gaseous SbOBr3, name: tribromooxoantimony; ωB97X-D3(BJ); distance between Sb and O: 1.786 Å; Sb–Br distance (center to ligand): 2.426 Å; θ_Br-Sb-Br: 102 °; bromine–antimony–oxygen angle: 116 °
gaseous Sb(OH); PBE0-D3(BJ); Sb-O internuclear separation (center-ligand): 1.969 Å; IAO partial charge of the central Sb atom: 0.45 e; Bader charge of the central Sb atom: 0.61 e
gaseous Sb(OMe)⁺, doublet, cation of: methoxoantimony; ωB97X-D3(BJ); distance between Sb and O: 1.857 Å
third intermediate in the aqueous cleavage of the Sb-O bond of Sb(OH)2-OSb(OH)2 (a cluster model of the native oxide of a III-V compound of Sb) by water, 3 further explicit waters, in pure water, associative path; at this point: adduct; B3LYP-D4/C-PCM; r(Sb–O_leaving): 2.616 Å